Computed values

tetragonal AlPN2 (P-4m2), at the lattice parameters of AlBN2 by DFT-PBEsol -> density of states within about 0.2 eV of the Fermi level 0.341 states/eV per atom
anti-CdI2-type Ta2C, -1.2% (0001) biaxial strain by WC -> density of states within about 0.2 eV of the Fermi level 0.230 states/eV per atom
orthorhombic WGeSi (Fdd2) by DFT-r2SCAN -> density of states within about 0.2 eV of the Fermi level 0.346 states/eV per atom, Drude plasma energy (mean over directions) 3.353 eV, resistivity times mean free path, ρλ (mean over directions) 20.50 10⁻¹⁶ Ω m²
cubic Pt7Cu (Fm-3m) by DFT (LDA) -> density of states within about 0.2 eV of the Fermi level 1.163 states/eV per atom
PdTe2 (P-3m1), -4.5% uniaxial strain along [11-20] by DFT-PBE -> density of states within about 0.2 eV of the Fermi level 0.477 states/eV per atom, mean Fermi velocity 6.831 10⁵ m/s, energy relative to the unstrained cell 10.81 meV/atom, uniaxial stress, positive in tension -2.905 GPa
hcp Cd (P63/mmc), P = 3 GPa by PBEsol+D3(BJ) -> density of states within about 0.2 eV of the Fermi level 0.211 states/eV per atom, mean Fermi velocity 14.05 10⁵ m/s
rock-salt ScS, uniaxially strained by +0.8% along [001] by DFT-r2SCAN -> density of states within about 0.2 eV of the Fermi level 0.521 states/eV per atom, mean Fermi velocity 7.388 10⁵ m/s, Drude plasma energy (mean over directions) 6.681 eV, Drude plasma energy (in the basal plane) 6.712 eV, Drude plasma energy (along c) 6.620 eV, resistivity times mean free path, ρλ (mean over directions) 8.622 10⁻¹⁶ Ω m²
B32 LiZn by DFT-r2SCAN -> density of states within about 0.2 eV of the Fermi level 0.288 states/eV per atom, mean Fermi velocity 10.75 10⁵ m/s, Drude plasma energy (mean over directions) 8.158 eV, resistivity times mean free path, ρλ (mean over directions) 8.374 10⁻¹⁶ Ω m²